[HSE06-D3//r2SCAN+rVV10] Hf(NEtMe)4 adsorbed on α-cristobalite SiO2(101) with 4.9 single silanols per nm², 0.61 intact molecules per nm² (remark: the same calculation in r2SCAN+rVV10 missed its lab check; at best metastable, as a reacted form is lower in r2SCAN+rVV10): adsorption energy E_ads (negative = exothermic) = -1.14 eV
[RPBE-D3//r2SCAN+rVV10] H2S adsorbed on zinc-blende ZnS(110), with one H2S for each top Zn, a third of them split into SH and H, coverage 0.82 per nm², intact (remark: not checked against measurements): adsorption energy E_ads (negative = exothermic) = -0.30 eV
[RPBE-D3//r2SCAN+rVV10] AlCl3/Si0.5Ge0.5(100)-p(2×2), bare surface, buckled dimers, 0.82 intact molecules per nm² (remark: the same calculation in r2SCAN+rVV10 missed its lab check; one random arrangement of the alloy; counts from the monomer, though the vapour can be largely dimers): adsorption energy E_ads (negative = exothermic) = -1.69 eV
[HSE06-D3//r2SCAN+rVV10] CF on fluorinated monoclinic HfO2(-111) with 18.3 F/nm², 0.76 intact molecules per nm² (remark: not checked against measurements; the surface is metastable, as it has a lower form; at best metastable, as a reacted form is lower in r2SCAN+rVV10; a bond of the surface opens): adsorption energy E_ads (negative = exothermic) = -1.17 eV
[r2SCAN+rVV10] N adatom on mixed OH/H2O-terminated GaN(0001), 3:1 OH:H2O on the top Ga atoms, surface concentration 0.95E14 cm-2 (remark: not checked against measurements; the slab has an unscreened polarization field; the surface is metastable, as it has a lower form; at best metastable, as a reacted form is lower in r2SCAN+rVV10; a bond of the surface opens): adsorption energy E_ads (negative = exothermic) = -1.07 eV, binding energy relative to ½ N2 (negative = more stable than ½ N2) = 3.72 eV
[vdW-DF2] Hf(NEtMe)4 adsorbed on bare Cu(111), 0.67 intact molecules per nm² (remark: the same calculation in r2SCAN+rVV10 missed its lab check): adsorption energy E_ads (negative = exothermic) = -0.92 eV
[r2SCAN+rVV10] XeF2 adsorbed on bare α-Al2O3(0001), coverage 0.73 per nm², intact (remark: not checked against measurements; at best metastable, as a reacted form is lower in r2SCAN+rVV10): adsorption energy E_ads (negative = exothermic) = -1.52 eV
[rev-vdW-DF2] H2 on Mo(110) with 3.6 preadsorbed Br atoms per nm², surface cell area 1.12 nm² (remark: this method missed its lab check on clean surfaces): E_ads (negative if bound) = -0.37 eV
[ωB97M-V//r2SCAN+rVV10] atomic H adsorbed on amorphous Si3N4 with 4.3 F and 4.3 NH per nm², coverage 0.86 per nm² (remark: not checked against measurements; one small patch, and a learned potential made the glass; the surface is metastable, as it has a lower form): adsorption energy E_ads (negative = exothermic) = -0.46 eV, binding energy relative to ½ H2 (negative = more stable than ½ H2) = 1.90 eV
[HSE06-D3//r2SCAN+rVV10] adsorbed HCl on hydroxylated bixbyite-type In2O3(111), 3.4 bridging OH/nm², 0.56 intact molecules per nm² (remark: not checked against measurements; at best metastable, as a reacted form is lower in r2SCAN+rVV10): adsorption energy E_ads (negative = exothermic) = -0.27 eV
[RPBE//rev-vdW-DF2] CH2CF2 adsorbed on the Ir (111) facet (remark: the same calculation in rev-vdW-DF2 missed its lab check): E_ads (negative if bound) = -0.56 eV, formation energy referenced to gas-phase CH4, HF and H2 = 3.46 eV
[optB88-vdW//rev-vdW-DF2] Ni(tmeda)Cl2 adsorbed on Al/Ni-terminated NiAl(110) precovered with 6.1 Cl per nm², 1.64 nm² cell, tmeda: tetramethylethylenediamine (remark: the same calculation in rev-vdW-DF2 missed its lab check on clean surfaces; the search may have missed a lower arrangement of the layer): E_ads (negative if bound) = -2.09 eV, change in adsorbate binding energy from the clean surface (positive = weakened, negative = strengthened) = -0.32 eV